Calculated properties

| compound | space group | system | functional | remark | result |
|---|---|---|---|---|---|
| TlInSeI₆ | I4̄ | - | PBEsol | - | ΔH_f -0.43 eV per atom |
| Au3Cu5 | Cmmm | at 12 GPa | PET-MAD-S 1.6 (machine-learned potential) | - | volume per atom 12.9 Å^3/atom |
| Ti3NbAl4 | C2/m | - | PET-OMAD-S (machine-learned potential) | - | lowest zone-center optical phonon frequency (negative if imaginary) 129.0 1/cm |
| Co₂NiSi₆ | P3̄m1 | - | HSE06 | - | calculated bandgap energy 0.00 eV |
| Na₄KH₅ | R3̄m | - | r²SCAN+SOC | - | hole eff. mass (directional harmonic avg.) 1.934 m_0 |
| Hf2O | Pnnm | - | r2SCAN | - | calculated bandgap energy 0.00 eV |
| Cd4MgZnSe5Te | Cm | -3% biaxial strain in the (001) plane | LDA | - | strain energy 11.09 meV per atom; mean in-plane normal stress in the tension-positive convention -2.207 GPa |
| LiAuCl₂ | I4̄2d | - | PBEsol | - | lowest zone-center optical phonon frequency (negative if imaginary) -55.51 1/cm |
| CrFePt2 | I-4m2 | - | PBEsol | without LO-TO splitting | highest Γ-point phonon frequency 213 1/cm |
| RbScMnCl6 | P312 | - | PBEsol | - | elastic stiffness coefficient c44 6.77 GPa; maximum local spin moment 4.432 Bohr magnetons; Poisson's ratio (Voigt–Reuss–Hill average) 0.318; v_L (polycrystal) 3.292 km/s; polycrystalline shear wave velocity 1.700 km/s; Debye temperature Θ_D from the average sound velocity 183.9 K |
| Zr2Co2Ag | C2/m | - | r2SCAN | - | volume per atom 16.5 Å^3/atom |
| BiSbIn2O6 | R3 | - | BEEF-vdW | - | volume per atom 15.6 Å^3/atom |